Within DFT (LDA), a titanium aluminide(110) slab in Pmmm (7.1 Å film) is found to have a workfunction of 4.38 eV.